Q: What does r2SCAN ΔSCF give for a Zr atom (bonded to 6 O at 2.03 to 2.24 Å; 3.5 Å from the defect's centre; 3.2 Å into the orthorhombic Hf0.5Zr0.5O2 from the electrode's outer plane that the polarization points towards) at N on O's site (in the electrode's outer plane that the polarization points towards) in a stack of orthorhombic Hf0.5Zr0.5O2 between W(001) electrodes with 6.0 more O per nm² (remark: atoms' shifts narrowly missed their lab check; one small model of the interface; the stack has a lower, rebuilt form; includes a wider rearrangement of the stack; atoms move off their sites; a final state screened by an electron from the metal, up to 1 eV under the poorly screened one; the oxide's binding energies are probably too high)?
A: The Zr 3d BE shift vs. ZrF4(g) (solid from E_F, gas from E_vac) is -9.28 eV.

Task: estimate the HSE06 on r2SCAN geometries result for an In atom (bonded to 5 O at 2.06 to 2.16 Å) in amorphous In-Ga-Zn oxide (In:Ga:Zn = 3:2:1) (defect-free, quenched sample 6) (remark: such values missed their lab check, which had only other elements; a learned potential made the glass).
Answer: nuclear quadrupole interaction constant C_Q(¹¹⁵In) 173 MHz